formula & symmetry & case & functional & remark & result \\
\hline
Ag3HfF7 & Cm & -2.4% uniaxial strain along [100] & GGA-PBEsol & - & electron band mass 0.67 m₀ \\
tetragonal Hf5Al3 & I4/mcm & - & SCAN & doubtful: it includes the strain energy of another functional's geometry & formation energy -0.29 eV per atom \\
orthorhombic Hf2PdP & Cmcm & - & HSE06 hybrid DFT & - & formation energy -0.99 eV per atom \\
Fe3Si2 & R-3m & -2.25% biaxial strain in the (0001) plane & r2SCAN meta-GGA & - & net spin moment 1.20 μ_B/atom \\